At the r²SCAN ΔSCF on r²SCAN+rVV10 geometries level, a surface Zn atom (bonded to 3 O, and to N of the adsorbate; 1.4 Å below the adsorbate-free surface's top heavy atom; one of 2 alike) beside intact adsorbed N2H4 on hydroxyl-covered wurtzite-type ZnO(0001) bearing 5.6 bridge-bonded OH groups per square nanometer (adsorbate coverage of 0.92 per nm²) (remark: the slab has an unscreened polarization field; the slab's own field lowers the top's lines by roughly 0.2 eV against the substrate's; a bond of the surface opens) shows a Zn 2p3/2 CLS relative to the substrate component of 0.40 eV and an initial-state contribution to the Zn 2p3/2 core-level shift relative to the substrate peak of 0.32 eV. At the r²SCAN ΔSCF on r²SCAN+rVV10 geometries level, a surface Zn atom (bonded to 4 O; 2.6 Å below the adsorbate-free surface's top heavy atom) beside the adsorbed product of the step O-BCl2* + H2O → O-BCl(OH)* + HCl (earlier: BCl3 binds at O-H and loses Cl as HCl) on amorphous InGaZnO₄ with a surface OH density of 6.9 nm⁻² (adsorbate coverage of 0.86 per nm²) (remark: its lab check passed, but had no case like this; one small patch, and a learned potential made the glass; the surface is metastable, as it has a lower form; the product may have lower forms) shows a Zn 2p3/2 CLS relative to the substrate component of 0.22 eV, an initial-state contribution to the Zn 2p3/2 core-level shift relative to the substrate peak of 0.06 eV and a final-state (screening) contribution to the Zn 2p3/2 binding energy shift from the substrate line of 0.16 eV. According to r²SCAN ΔSCF on r²SCAN+rVV10 geometries, a surface Zn atom (bonded to 3 S, and to Cl of the adsorbate; 0.3 Å below the adsorbate-free surface's top heavy atom) beside intact adsorbed HfCl4 on bare zinc-blende ZnS(110) (adsorbate coverage of 0.82 per nm²) (remark: its lab check passed, but had no case like this) has a Zn 2p3/2 CLS relative to the substrate component of -0.12 eV, an initial-state contribution to the Zn 2p3/2 core-level shift relative to the substrate peak of -0.37 eV and a final-state (screening) contribution to the Zn 2p3/2 binding energy shift from the substrate line of 0.25 eV.